First-principles data

r2SCAN+rVV10 run on AgIn2AsS2 in Cm finished: G = 18 GPa, Young's modulus E = 49 GPa
DFT-r2SCAN run on K2Ag2In in Immm finished: E_f = -0.05 eV per atom
r2SCAN+rVV10 run on Ce3Th4O14 in C2/m finished: volume = 14.0 Å³ per atom
r2SCAN+rVV10 run on RbLiMnTe2 in I-4m2 finished: G = 13 GPa, Young's modulus E = 34 GPa